Computed values

Crystal, Symmetry, System, Theory, Result
RuIrCo2, No. 12, uniaxial strain ε = +1.6% along [010], PET-OMat-S (machine-learned potential), "energy relative to the unstrained cell 3.603 meV/atom; uniaxial stress, positive in tension 5.578 GPa"
ordered Na0.5Li0.5NbO3, No. 146, (0001) in-plane biaxial strain of +0.8%, DFT (PBE), "energy relative to the unstrained cell 1.178 meV/atom; mean in-plane stress, positive in tension 2.221 GPa"